r2SCAN gives K2HfHF5 in Amm2 an average distance from F to the nearest atom of 2.127 Å. HSE06 predicts that Cs2AgAuCl4F2 in Fmmm (remark: doubtful: two programs disagree under PBEsol) has an average distance from F to the nearest atom of 1.941 Å and an average distance from Cl to the nearest atom of 2.337 Å. r2SCAN predicts that Na2MoCl2F4 in C2/m, monoclinic has an average distance from F to the nearest atom of 1.944 Å and an average distance from Cl to the nearest atom of 2.399 Å. r²SCAN+rVV10 gives Ge2SnCl4F4 in C2/m, monoclinic an average distance from F to the nearest atom of 1.932 Å and an average distance from Cl to the nearest atom of 2.413 Å.